Simulation summary

Crystal; Symmetry; Case; Functional; Remark; Result
non-crystalline In-Ga oxide of metal composition In:Ga = 3:1; -; "Ga atom (neighbours O at 1.85, 1.87, 1.90, 2.00 and 2.03 Å; nearest metal Ga at 2.92 Å; 2.24 Å from the defect) at an O vacancy (charge +2; the missing O was bonded to 3 In and 1 Ga; nearest metals In at 2.2 Å, Ga at 2.2 Å, In at 2.3 Å, In at 2.5 Å and In at 3.3 Å)"; HSE06 ΔSCF on r²SCAN geometries; "not checked against measurements; a learned potential made the glass; the structure isn't a minimum in HSE06; without the cell's charged background, about 0.2 eV higher per unit of positive charge"; core-level Ga 2p binding-energy shift (relative to its element's mean in the defect-free film) 0.12 eV
wurtzite GaN; P63mc; As on N's site next to Li on Ga's site, charge -2, atom: Ga with 3 N at 1.96 Å and 1 As at 2.26 Å, 2.3 Å from the defect; HSE06 ΔSCF on r²SCAN geometries; such values missed their lab check, which had only other elements; core-level Ga 2p binding-energy shift (relative to the perfect crystal) -1.05 eV
Al0.25Ga0.75N with Si3N4 films on its polar faces; -; "Ga atom (bonded to 3 N at 1.95 to 1.97 Å; 1.7 Å from the defect's centre; 0.6 Å into the Al0.25Ga0.75N from the interface at the metal face (0001) of Al0.25Ga0.75N) at an N vacancy (charge +1; 1.2 Å into the amorphous Si3N4 from the interface at the metal face (0001) of Al0.25Ga0.75N) in a stack"; PBEsol ΔSCF on HSE06 geometries; "atoms' shifts narrowly missed their lab check; one small model of the interface"; "core-level Ga 2p binding-energy shift (relative to the same atom without the defect) 0.64 eV; initial-state part of the Ga 2p shift (relative to the same atom without the defect) 0.98 eV; final-state (screening) part of the Ga 2p shift (relative to the same atom without the defect) -0.34 eV"
zinc-blende GaP; F-43m; H–H complex (H_i–H_i), charge 0, atom: Ga with 4 P at 2.35 to 2.40 Å, 2.2 Å from the defect; r²SCAN ΔSCF; "such values missed their lab check, which had only other elements; one k-point can split like atoms by about 0.3 eV"; "core-level Ga 2p binding-energy shift (relative to the perfect crystal) 0.02 eV; initial-state part of the Ga 2p shift (relative to the perfect crystal) 0.01 eV; final-state (screening) part of the Ga 2p shift (relative to the perfect crystal) 0.01 eV"
Al2O3/GaN(0001); -; "Ga atom (bonded to 4 N at 1.84 to 1.98 Å; 3.1 Å from the defect's centre; 4.2 Å into the GaN from the interface at the N face (000-1) of GaN) at a Ga vacancy (charge -3; 4.2 Å into the GaN from the interface at the N face (000-1) of GaN) in a stack"; HSE06 ΔSCF; "atoms' shifts narrowly missed their lab check; one small model of the interface; the glass has partly ordered"; core-level Ga 2p binding-energy shift (relative to the same atom without the defect) -1.46 eV
amorphous In-Ga oxide (In:Ga = 1:5); -; "Ga atom (with a share of the trapped electrons; neighbours O at 1.89, 1.91 and 1.94 Å; nearest metal Ga at 2.41 Å; 4.45 Å from the defect) at interstitial H (charge -1; as a hydroxyl; nearest metals Ga at 2.3 Å, Ga at 2.5 Å, Ga at 2.6 Å, Ga at 2.7 Å and Ga at 2.7 Å)"; HSE06 ΔSCF on r²SCAN geometries; "not checked against measurements; a learned potential made the glass; metals trap two of the electrons, and in HSE06 such forms are almost never as stable as charge +1; includes a lasting rearrangement of the glass; without the cell's charged background, about 0.2 eV higher per unit of positive charge"; core-level Ga 2p binding-energy shift (relative to its element's mean in the defect-free film) -0.66 eV
Al0.25Ga0.75N coherently grown on (0001)-oriented GaN; -; "Ga atom (bonded to 3 N at 1.95 to 2.00 Å; 1.9 Å from the defect's centre; 3.5 Å into the GaN from the interface at the Ga face (0001) of GaN) at an N vacancy (charge 0; spin moment 1 μB; 4.2 Å into the GaN from the interface at the Ga face (0001) of GaN) in a stack"; HSE06 ΔSCF; "atoms' shifts narrowly missed their lab check; one small model of the interface; the alloy is an ordered stand-in; the mean of any spin-split line"; core-level Ga 2p binding-energy shift (relative to the mean line inside the GaN without the defect) -0.21 eV
SiO2/GaN(1-100); -; "Ga atom (bonded to 1 H at 1.54 Å and 3 N at 1.97 to 2.01 Å; bonded to the added H; 0.7 Å into the GaN from the interface) at an N vacancy with added 2 H (charge 0; spin moment 1 μB; 0.3 Å into the amorphous SiO2 from the interface) in a stack"; r²SCAN ΔSCF on HSE06 geometries; "atoms' shifts narrowly missed their lab check; one small model of the interface; the mean of any spin-split line; atoms move off their sites; a lower structure may be missing"; core-level Ga 2p binding-energy shift (relative to the mean line inside the GaN without the defect) -0.16 eV
amorphous phase of In-Ga-Zn-O with 3:2:1 cation stoichiometry; -; "Ga atom (with a share of the trapped electrons; neighbours O at 1.85, 1.88 and 1.98 Å; nearest metal In at 2.88 Å; 1.82 Å from the defect) at an O vacancy (charge 0; the missing O was bonded to 1 In and 2 Ga; nearest metals In at 1.7 Å, Ga at 1.8 Å, Ga at 2.6 Å, Ga at 3.1 Å and In at 3.8 Å)"; HSE06 ΔSCF on r²SCAN geometries; "not checked against measurements; a learned potential made the glass"; core-level Ga 2p binding-energy shift (relative to its element's mean in the defect-free film) -0.46 eV
amorphous phase of In-Ga-Zn-O with 2:1:1 cation stoichiometry; -; "Ga atom (with a share of the trapped electrons; neighbours O at 1.90, 1.91 and 1.96 Å; nearest metal In at 2.80 Å; 1.46 Å from the defect) at an O vacancy holding one H (charge -1; as H on metal; the missing O was bonded to 1 In, 1 Ga and 1 Zn; nearest metals Ga at 1.5 Å, In at 1.8 Å, Zn at 2.1 Å, In at 3.6 Å and In at 3.6 Å)"; LAK ΔSCF on r²SCAN geometries; "not checked against measurements; a learned potential made the glass; it may ionize in a larger cell; metals trap two of the electrons, and in HSE06 such forms are almost never as stable as charge +1; without the cell's charged background, about 0.2 eV higher per unit of positive charge"; core-level Ga 2p binding-energy shift (relative to its element's mean in the defect-free film) -0.74 eV
amorphous In-Ga oxide (In:Ga = 1:2); -; "Ga atom (with a share of the trapped electrons; neighbours O at 1.82, 1.88 and 1.90 Å; nearest metal In at 2.58 Å; 1.65 Å from the defect) at an O vacancy with one H 3.6 Å away (charge -1; as H on metal; the missing O was bonded to 1 In and 2 Ga; the metals nearest to the vacant site are In at 1.5 Å, Ga at 1.7 Å, In at 2.5 Å, Ga at 3.0 Å and Ga at 3.3 Å)"; HSE06 ΔSCF on r²SCAN geometries; "not checked against measurements; a learned potential made the glass; metals trap two of the electrons, and in HSE06 such forms are almost never as stable as charge +1; without the cell's charged background, about 0.2 eV higher per unit of positive charge"; core-level Ga 2p binding-energy shift (relative to its element's mean in the defect-free film) -0.89 eV
monoclinic ZrO2; P2_1/c; Ga–F complex (Ga_Zr–F_O), charge 0, on the O site with 3 Zr at 2.05 to 2.16 Å, atom: Ga with 5 O at 1.91 to 2.06 Å and 1 F at 2.32 Å, part of the defect; r²SCAN ΔSCF; such values missed their lab check, which had only other elements; "core-level Ga 2p binding-energy shift (relative to Ga on Zr's site at charge -1) 0.39 eV; initial-state part of the Ga 2p shift (relative to Ga on Zr's site at charge -1) 0.36 eV; final-state (screening) part of the Ga 2p shift (relative to Ga on Zr's site at charge -1) 0.03 eV"
non-crystalline Ga-Zn oxide of metal composition Ga:Zn = 2:1; -; "Ga atom (neighbours O at 1.82, 1.87 and 1.88 Å; H at 1.54 Å; nearest metal Ga at 2.72 Å; 1.54 Å from the defect) at an O vacancy with one H 3.5 Å away (charge -1; as H on metal; the missing O was bonded to 2 Ga and 1 Zn; the metals nearest to the vacant site are Ga at 1.3 Å, Ga at 1.8 Å, Zn at 2.1 Å, Ga at 3.2 Å and Ga at 3.5 Å)"; LAK ΔSCF on r²SCAN geometries; "not checked against measurements; a learned potential made the glass; metals trap two of the electrons; without the cell's charged background, about 0.2 eV higher per unit of positive charge"; core-level Ga 2p binding-energy shift (relative to its element's mean in the defect-free film) -0.45 eV
non-crystalline In-Ga oxide of metal composition In:Ga = 2:1; -; "Ga atom (neighbours O at 1.82, 1.84 and 1.90 Å; H at 1.57 Å; nearest metal In at 3.04 Å; 1.57 Å from the defect) at an O vacancy holding one H (charge +1; as H on metal; the missing O was bonded to 2 In and 2 Ga; nearest metals In at 1.9 Å, Ga at 2.0 Å, In at 2.1 Å, Ga at 2.9 Å and Ga at 3.6 Å)"; LAK ΔSCF on r²SCAN geometries; "not checked against measurements; a learned potential made the glass; includes a lasting rearrangement of the glass; without the cell's charged background, about 0.2 eV higher per unit of positive charge"; core-level Ga 2p binding-energy shift (relative to its element's mean in the defect-free film) -0.10 eV
amorphous InGaZnO4 (cooled at 3 K/ps); -; "Ga atom (neighbours O at 1.82, 1.83, 1.88 and 1.96 Å; nearest metal Zn at 2.91 Å; 2.09 Å from the defect) at an O vacancy (charge +2; the missing O was bonded to 2 In and 1 Ga; nearest metals In at 2.0 Å, Ga at 2.1 Å, Ga at 2.5 Å, In at 2.7 Å and Ga at 3.3 Å)"; r²SCAN ΔSCF; "not checked against measurements; a learned potential made the glass; without the cell's charged background, about 0.2 eV higher per unit of positive charge"; core-level Ga 2p binding-energy shift (relative to its element's mean in the defect-free film) 0.13 eV
amorphous phase of In-Ga-Zn-O with 10:1:1 cation stoichiometry; -; "Ga atom (neighbours O at 1.82, 1.85 and 1.91 Å; H at 1.63 Å; nearest metal In at 3.09 Å; 1.63 Å from the defect) at an O vacancy holding one H (charge +1; as H on metal; the missing O was bonded to 2 In and 1 Ga; nearest metals Ga at 2.0 Å, In at 2.3 Å, In at 2.7 Å, Zn at 3.7 Å and Ga at 3.8 Å)"; HSE06 ΔSCF on r²SCAN geometries; "not checked against measurements; a learned potential made the glass; without the cell's charged background, about 0.2 eV higher per unit of positive charge"; core-level Ga 2p binding-energy shift (relative to its element's mean in the defect-free film) 0.73 eV
amorphous In3GaZn2O8 with an amorphous Al2O3 overlayer; -; "Ga atom (bonded to 4 O at 1.80 to 1.91 Å; 2.5 Å from the defect's centre; 0.5 Å into the amorphous In3GaZn2O8 from the interface) at an O vacancy with added F (charge +1; 1.8 Å into the amorphous Al2O3 from the interface) in a stack"; HSE06 ΔSCF; "atoms' shifts narrowly missed their lab check; one small model of the interface; includes a wider rearrangement of the stack"; core-level Ga 2p binding-energy shift (relative to the mean line inside the amorphous In3GaZn2O8 without the defect) 0.27 eV
non-crystalline Ga-Zn oxide of metal composition Ga:Zn = 5:1; -; "Ga atom (with a share of the trapped electrons; neighbours O at 1.86, 1.90 and 1.95 Å; nearest metal Ga at 2.46 Å; 1.48 Å from the defect) at an O vacancy with one H 2.1 Å away (charge -1; as H on metal; the missing O was bonded to 3 Ga; the metals nearest to the vacant site are Ga at 1.5 Å, Ga at 1.7 Å, Ga at 2.5 Å, Ga at 3.5 Å and Zn at 3.5 Å)"; r²SCAN ΔSCF; "not checked against measurements; a learned potential made the glass; metals trap two of the electrons; without the cell's charged background, about 0.2 eV higher per unit of positive charge"; core-level Ga 2p binding-energy shift (relative to its element's mean in the defect-free film) -0.60 eV
4H-SiC; P63mc; F on C's site next to Ga on Si's site, 4H polytype, charge +2, on the Si site with 4 C at 1.89 to 1.90 Å and the C site with 4 Si at 1.89 Å, atom: Ga with 3 C at 1.93 to 1.94 Å and 1 F at 2.36 Å, part of the defect; HSE06 ΔSCF on r²SCAN geometries; such values missed their lab check, which had only other elements; core-level Ga 2p binding-energy shift (relative to Ga on Si's site at charge -1) 2.20 eV
Al2SiO5/GaN(0001); -; "Ga atom (bonded to 3 N at 1.87 to 1.89 Å and 1 H at 1.95 Å; bonded to the added H; 3.4 Å into the GaN from the interface at the N face (000-1) of GaN) at interstitial H (charge +1; 5.4 Å into the GaN from the interface at the N face (000-1) of GaN) in a stack"; r²SCAN ΔSCF on HSE06 geometries; "atoms' shifts narrowly missed their lab check; one small model of the interface"; core-level Ga 2p binding-energy shift (relative to the mean line inside the GaN without the defect) 1.27 eV
amorphous phase of In-Ga-Zn-O with 1:2:1 cation stoichiometry; -; "Ga atom (with a share of the trapped electrons; neighbours O at 1.89, 1.93 and 1.98 Å; nearest metal In at 2.60 Å; 2.78 Å from the defect) at interstitial H (charge -1; as a hydroxyl; nearest metals Zn at 2.3 Å, Zn at 2.4 Å, Zn at 2.6 Å, Ga at 2.8 Å and Ga at 3.5 Å)"; LAK ΔSCF on r²SCAN geometries; "not checked against measurements; a learned potential made the glass; metals trap two of the electrons, and in HSE06 such forms are almost never as stable as charge +1; includes a lasting rearrangement of the glass; without the cell's charged background, about 0.2 eV higher per unit of positive charge"; core-level Ga 2p binding-energy shift (relative to its element's mean in the defect-free film) -0.12 eV
α-Al2O3; R-3c; Ga–Cl complex (Ga_Al–Cl_O), charge +1, atom: Ga with 5 O at 1.82 to 2.16 Å and 1 Cl at 2.30 Å, part of the defect; PBEsol ΔSCF on r²SCAN geometries; such values missed their lab check, which had only other elements; core-level Ga 2p binding-energy shift (relative to Ga on Al's site at charge 0) 0.70 eV
cubic GaAs; -; vacancy–Se complex (V_Ga–Se_As), charge -2, atom: Ga with 3 As at 2.45 to 2.46 Å and 1 Se at 2.48 Å, 2.5 Å from the defect; r²SCAN ΔSCF; "such values missed their lab check, which had only other elements; one k-point can split like atoms by about 0.3 eV"; "core-level Ga 2p binding-energy shift (relative to the perfect crystal) -0.18 eV; initial-state part of the Ga 2p shift (relative to the perfect crystal) -0.22 eV; final-state (screening) part of the Ga 2p shift (relative to the perfect crystal) 0.04 eV"
amorphous In-Ga-Zn oxide (In:Ga:Zn = 1:3:6); -; "Ga atom (with a share of the trapped electrons; neighbours O at 1.87, 1.87 and 1.94 Å; nearest metal Zn at 2.53 Å; 1.7 Å from the defect) at an O vacancy holding one H (charge -1; as H on metal; the missing O was bonded to 1 Ga and 3 Zn; nearest metals Zn at 1.5 Å, Ga at 1.7 Å, Zn at 2.0 Å, Zn at 2.3 Å and Ga at 3.5 Å)"; HSE06 ΔSCF on r²SCAN geometries; "not checked against measurements; a learned potential made the glass; metals trap two of the electrons, and in HSE06 such forms are almost never as stable as charge +1; without the cell's charged background, about 0.2 eV higher per unit of positive charge"; core-level Ga 2p binding-energy shift (relative to its element's mean in the defect-free film) -0.61 eV